Computed values

[DFT (PBEsol)] Ruddlesden-Popper phase Ca2TiO4, (001)-oriented film, -2% in-plane biaxial strain, Pbca phase (remark: not checked against measurements): lowest zone-center optical phonon (28-atom cell, no LO-TO splitting) = 93 cm-1, highest zone-center optical phonon (28-atom cell, no LO-TO splitting) = 830 cm-1